First-principles data

Compound; Space group; System; Method; Electronic density of states near the Fermi level (within about 0.2 eV) [states/eV per atom]
GeSiC3; Imm2; pressurized to 2.5 GPa; GGA-PBEsol; 0.080